monoclinic TiAsS4 in P2/m; r²SCAN+rVV10; E_f -0.74 eV/atom
AlSb, Al_i; r²SCAN+rVV10 with HSE06 band edges; transition level ε(+/0) measured from the VBM 1.60 eV; transition level ε(+/0) measured down from the CBM 0.17 eV